{"compound": "Sc2CuAgSe4", "space_group": "Cm", "method": "DFT (LDA)", "atomic volume [Å3/atom]": 20.5}
{"compound": "filled beta-cristobalite-type CsN2Ta", "method": "DFT (r2SCAN)", "electron effective mass m* [m0]": 0.39}